Within HSE06 ΔSCF on r²SCAN geometries, Ta on Hf's site next to interstitial O in HfZrO4 (space group Pc) (polar orthorhombic phase, Hf and Zr in alternate (001) planes, charge -1, atom: Ta with 8 O at 1.96 to 2.29 Å, part of the defect) (remark: such values missed their lab check, which had only other elements; the frozen core may make Ta's shifts 10 to 20% too large) is found to have a core-level Ta 4f binding-energy shift (relative to Ta on Hf's site at charge +1) of -0.55 eV.